Calculated properties

Calculations on H2O/Ru(0001) precovered with dmbd at a density of 1.3 nm⁻² (1.59 nm² cell, dmbd: 2,3-dimethylbutadiene) with optB88-vdW//rev-vdW-DF2 (remark: the same calculation in rev-vdW-DF2 missed its lab check on clean surfaces; the clean surface's cell may differ in width) yield a coverage-induced change in adsorption energy from the clean surface (positive if weaker) of 0.03 eV.

Calculations on SiH3SiH2 adsorbed on Mo(321) with an I precoverage of 6.3 nm⁻² (supercell area of 1.11 nm²) with rev-vdW-DF2 (remark: this method missed its lab check on clean surfaces; the layer rearranges into a higher form than its reference, and a lower one may exist; an adsorbate has partly split; an adsorbed state may be short-lived) yield a coverage-induced change in adsorption energy from the clean surface (positive if weaker) of 1.60 eV.